DFT results

- Ru5Rh7 (space group P2/m), Au substituting for Rh (next to 5 Rh and 7 Ru), 1 in 14: HSE06 energy of substitution 1.1 eV
- (0001)-oriented AuBi6Pd3Sb2 surface (space group R-3, rhombohedral), 4.0 Å slab: PBEsol (remark: doubtful: the cells may differ in a second way, such as a distortion that only some of them made, so their differences needn't come from the stated change) surface energy σ 0.4 J/m2
- CdGeNa2Se4 (space group I-4, tetragonal): PBEsol a-axis length 6.748 angstrom, c-axis length 9.862 angstrom
- B2CoN2NiY2 (space group P-4m2, tetragonal), neutral Co-on-N antisite, 32-atom cell, chemical potentials of the pure elements: r2SCAN defect formation energy 5.8 eV
- Ba2Co2GeSi (space group Imma, orthorhombic): r2SCAN (remark: doubtful: it includes the strain energy of another functional's geometry) formation energy from the elements -0.4 eV atom⁻¹
- Bi2In9Sn (space group P4/mmm, tetragonal), neutral In-site vacancy (site 2 of 4), 24 atoms per supercell: r2SCAN+SOC N(E) within ~0.4 eV of EF 0.486 states/eV per atom
- Sr2La2O5 (space group Cmce), Hf substituting for La, 1 in 8: PBEsol total spin magnetic moment of the cell 1 Bohr magnetons, maximum site-projected spin moment 0.117 Bohr magnetons
- Ag2CaMg4Sr (space group Pmm2, orthorhombic): HSE06 calculated bandgap energy 0.0 eV
- Al4NiPt3 (space group P4/mmm, tetragonal): PBEsol formation energy from the elements -0.9 eV atom⁻¹
- Ga2Mg6Pt (space group P-62m, hexagonal): PBEsol incompressibility 53 GPa
- PtSe8SnZr2 (space group P3m1, trigonal): r2SCAN+D3(BJ) a-axis length 3.774 angstrom, c-axis length 23.95 angstrom
- Ra2TlTaO6 (space group Fm-3m), (110) surface, 9.0 Å film: HSE12s (remark: doubtful: it includes the strain energy of another functional's geometry) surface energy σ 1.1 J/m2